First-principles data

Sr-Cu compound SrCu (R-3m, No. 166) by PBEsol (remark: doubtful) => Fermi velocity averaged over the Fermi surface 4.319 10⁵ m/s
SrPdGa (P-6m2) by r2SCAN (remark: doubtful) => Fermi velocity averaged over the Fermi surface 5.478 10⁵ m/s
Ba-La compound Ba3La (P-6m2, No. 187), using the Ba3Sr cell parameters by HSE06 (remark: doubtful) => Fermi velocity averaged over the Fermi surface 1.462 10⁵ m/s
Ti2Rh (I4/mmm) by HSE06 => Fermi velocity averaged over the Fermi surface 5.465 10⁵ m/s
γ-CuTi-type TiAg by TM (remark: doubtful) => Fermi velocity averaged over the Fermi surface 4.219 10⁵ m/s
ZrNb2Al (P4/mmm) by r2SCAN (remark: doubtful) => Fermi velocity averaged over the Fermi surface 3.546 10⁵ m/s
AlGeS2 (R-3m, No. 166), using the AlSnS2 cell parameters by OFR2 => Fermi velocity averaged over the Fermi surface 4.579 10⁵ m/s
Sr-Ag-In compound SrAg2In (F-43m, No. 216) by HISS (remark: doubtful) => Fermi velocity averaged over the Fermi surface 7.334 10⁵ m/s